r²SCAN gives MnFe2Co3Sn6 in P2/m a net moment of 0.00 μB per atom.